First-principles data

When rhombohedral Al4Zr2TiO12 (R-3, no. 148) is calculated with PBEsol, the energy of mixing from Al4Ti3O12 and Al4Zr3O12 in the R-3 structure is 30.38 meV/atom.